Computed values

1. tetragonal BaTiO3, biaxially strained by +1% in the (001) plane: PW91 strain energy 2.166 meV atom⁻¹, average in-plane normal stress (+ tensile, − compressive) 2.761 GPa
2. cubic Ni2CuSb (#225): PET-OMat-S (machine-learned potential) V/N 13.4 Å3/atom